Computed values

crystal & space group & method & computed bandgap [eV] & experiment \\
\hline
InGaO3 & R3c & HSE06@PBE & 3.30 & InGaO3 (β-Ga2O3 type, C2/m): band gap 3.3 eV (approximate) \\